Within r2SCAN meta-GGA, SnRuCoMg [F-43m, No. 216] is found to have a calculated band gap with spin-orbit coupling of 0.00 eV.
Within r2SCAN+rVV10, C<sub>4</sub>H<sub>2</sub>CsN<sub>3</sub>O<sub>4</sub> [P2<sub>1</sub>/c, No. 14] is found to have a hole mass (along b) of 4.6 m_e and a hole mass (along [101]) of 18 m_e.
LaKGeSe<sub>4</sub> [P2<sub>1</sub>, No. 4] was studied in HSE06 hybrid DFT, where its calculated band gap equals 2.52 eV.
CuMgO2 [I41/amd, no. 141] was studied in r2SCAN+U, where its quadrupole coupling size (Mg) equals 9.31 MHz, its highest NQR line (Mg) equals 2.79 MHz, its field gradient Vzz (O) equals 9.47 ×10²¹ V/m², its field gradient's asymmetry (O) equals 0.23, its quadrupole coupling size (O) equals 5.86 MHz and its highest NQR line (O) equals 1.74 MHz.
Within r2SCAN meta-GGA, Re<sub>6</sub>Eu<sub>2</sub>S<sub>11</sub> [R-3c, No. 167] is found to have an energy above hull of 0.0 meV/atom, a cohesive energy of 5.32 eV/atom, a density of 7.87 g/cm³ and a formation energy with spin-orbit coupling of -0.973 eV/atom.
Within r2SCAN+rVV10, ThLi<sub>2</sub>I<sub>6</sub> [P-31c, No. 163] is found to have an energy above hull of 0.0 meV/atom, a cohesive energy of 3.43 eV/atom, a density of 5.02 g/cm³ and a formation energy with spin-orbit coupling of -1.381 eV/atom.
BiAgP<sub>2</sub>S<sub>6</sub> [P-1, No. 2] was studied in r2SCAN+rVV10 shifted to the HSE06 gap, where its calculated onset above band gap equals 0.63 eV, its onset of direct absorption at 10 per μm equals 3.13 eV, its direct absorption at 589 nm equals 0.00 per μm and its efficiency of an ideal solar cell 0.5 μm thick by direct absorption equals 9.4 %.
Within r2SCAN meta-GGA, PdCa<sub>2</sub> [P-62m, No. 189] is found to have an energy of formation of -0.51 eV per atom.
Within r2SCAN meta-GGA, Sc<sub>5</sub>Sb<sub>2</sub>As [Pnma, No. 62] is found to have an electrons per atom (filled shells, As 4s) of 1.6, a band centre from the Fermi level (filled shells, As 4s) of -11.64 eV, an electrons per atom (filled shells, As 4p) of 4.1 and a band centre from the Fermi level (filled shells, As 4p) of -3.59 eV.
NiPdAs [P-62m] was studied in r2SCAN meta-GGA (remark: metallic, and in good metals electrons carry most of the heat), where its electronic thermal conductivity by Wiedemann Franz at 300 K equals 19 W/(m K), its bulk over shear modulus equals 6.29, its longitudinal sound speed equals 4.56 km/s, its transverse sound speed equals 1.65 km/s, its mean sound speed equals 1.88 km/s, its Debye temperature equals 233 K and its minimum lattice thermal conductivity equals 0.76 W/(m K).
Ga<sub>2</sub>Au<sub>4</sub>Zr<sub>3</sub> [C2/m, No. 12] was studied in r2SCAN meta-GGA, where its mean Bader basin volume (Zr) equals 14.5 Å³, its mean Bader basin volume (Au) equals 22.5 Å³ and its mean Bader basin volume (Ga) equals 15.2 Å³.
GaLaOSe<sub>2</sub> [Pca2<sub>1</sub>, No. 29] was studied in r2SCAN meta-GGA, where its electrons per atom (filled shells, Ga 4p) equals 1.4, its band centre from the valence band top (filled shells, Ga 4p) equals -3.71 eV, its electrons per atom (filled shells, O 2p) equals 4.7, its band centre from the valence band top (filled shells, O 2p) equals -2.43 eV, its electrons per atom (filled shells, Se 4p) equals 4.5 and its band centre from the valence band top (filled shells, Se 4p) equals -2.14 eV.
C<sub>10</sub>H<sub>9</sub>I<sub>3</sub>N<sub>2</sub> [P-1, No. 2] was studied in r2SCAN+rVV10 shifted to the HSE06 gap, where its calculated onset above band gap equals 0.16 eV, its onset of direct absorption at 10 per μm equals 2.39 eV, its direct absorption at 589 nm equals 0.00 per μm and its efficiency of an ideal solar cell 0.5 μm thick by direct absorption equals 16.1 %.
filled skutterudite Pt<sub>4</sub>SrGe<sub>12</sub> was studied in r2SCAN meta-GGA, where its plasma frequency equals 3.46 eV, its rms Fermi velocity equals 4.20 ×10⁵ m/s and its resistivity times mean free path equals 19.2 ×10⁻¹⁶ Ω m².
Ag3TiS4 [I-42m] was studied in r2SCAN meta-GGA, where its states at the Fermi level equals 0.72 per eV per atom.
Ni<sub>8</sub>Sc [I4/mmm, No. 139] was studied in r2SCAN meta-GGA, where its absorption of a small sphere in water (400 to 700 nm) equals 14 μm²/μm³ and its absorption of a small sphere in water (700 to 1350 nm) equals 4.2 μm²/μm³.
Within r2SCAN meta-GGA, Pd<sub>9</sub>Ca<sub>3</sub>GeB<sub>2</sub> [P-3m1, No. 164] is found to have an electrons per atom (filled shells, B 2p) of 2.5 and a band centre from the Fermi level (filled shells, B 2p) of -4.44 eV.
YAgSi [Pnma] was studied in r2SCAN meta-GGA, where its interband ε2 (0.5 eV) equals 14, its interband ε2 (0.75 eV) equals 14, its interband ε2 (1 eV) equals 19, its interband ε2 (1.25 eV) equals 23, its interband ε2 (1.5 eV) equals 24 and its interband ε2 (2 eV) equals 23.
In<sub>4</sub>RhBa [Cmcm, No. 63] was studied in r2SCAN meta-GGA, where its reflectance (450 nm) equals 57 %, its reflectance (550 nm) equals 62 %, its reflectance (633 nm) equals 66 % and its reflectance (650 nm) equals 68 %.
Within HSE06 hybrid DFT, La<sub>2</sub>Ca<sub>3</sub>Sb<sub>3</sub>O<sub>14</sub> [C2/m, No. 12] is found to have a calculated gap of one spin of 4.47 eV.
Within r2SCAN meta-GGA, Sn<sub>2</sub>RhTi<sub>6</sub> [P-62m, No. 189] is found to have a field gradient Vzz (Rh) of 18.5 ×10²¹ V/m², a field gradient's asymmetry (Rh) of 0.00, a field gradient Vzz (Sn) of 18.7 ×10²¹ V/m² and a field gradient's asymmetry (Sn) of 0.00.
Within r2SCAN+U, AuNiCuO<sub>4</sub> [Imma, No. 74] is found to have a states at the Fermi level of 0.36 per eV per atom.
Zn<sub>4</sub>P<sub>6</sub>Se<sub>18</sub> [C2/m, No. 12] was studied in r2SCAN+rVV10, where its electron mass (at 7° from a) equals 1.2 m_e, its electron mass (along b) equals 1.8 m_e and its electron mass (at 7° from the normal to the ab plane) equals 5.0 m_e.
Y3Cu3Zn8 [Immm] was studied in r2SCAN meta-GGA, where its volume equals 16.9 Å³ per atom.